With rev-vdW-DF2, we obtain for the reaction AlH(N(CH3)3)* → AlH* + N(CH3)3* on Al-terminated θ-CuAl2(001) a TS Al···N distance (bond cleavage) of 3.30 Å, a rigid-slab imaginary frequency at the first-order saddle point, given as a positive number of 27 cm⁻¹, a net charge on the adsorbate at the saddle point (Bader partitioning) of -0.25 e and a ΔE_ZPE‡ for the forward reaction of -0.07 eV.

Calculations on the reaction Al(N(CH3)2)2(iPr-amd)* → Al(N(CH3)2)(iPr-amd)* + N(CH3)2* on Al/Co-terminated CoAl(110) (iPr-amd: N,N'-diisopropylacetamidinate) with rev-vdW-DF2 yield a TS Al···N distance (bond cleavage) of 2.79 Å, a rigid-slab imaginary frequency at the first-order saddle point, given as a positive number of 179 cm⁻¹, a net charge on the adsorbate at the saddle point (Bader partitioning) of -0.39 e and a ΔE_ZPE‡ for the forward reaction of -0.05 eV.